Computed values

At the DFT-r2SCAN level, a self-trapped electron polaron in SrCa5S6 (C2/m, no. 12) (remark: no self-trapped carrier was found) shows a trapping energy E_trap of 0.00 eV.
According to r2SCAN+U, a random solid solution of LaV0.375Sc0.625O3 (Pnma, no. 62) has a ΔEf of -3.67 eV/atom.
According to DFT-r2SCAN, a (110)-oriented surface of antiperovskite MgCo3C (2 Co termination above MgCoC and, on the other side, MgCoC termination above 2 Co) has a mean surface energy γ of 2.32 J/m² and a mean tensile surface stress τ (in-plane average) of 1.5 N/m.
According to r2SCAN+rVV10, the neutral Va_Pt defect in Pt2Te3 (R-3m, no. 166) (6c site (0, 0, 0.15), under Pt-rich conditions) has an unrelaxed E_form of 2.38 eV and a net moment change of 0.0 μ_B.